Calculated properties

We ran r2SCAN on a neutral O vacancy in pyrochlore Y2Hf2O7 (space group Fd-3m) (O-rich) and found that its defect formation energy is 4.84 eV.
When tetragonal Fe2Ti3O8 (space group P4_32_12) is calculated with r2SCAN+U, the density is 4.18 g/cm³ and the energy above competing phases is 25 meV/atom.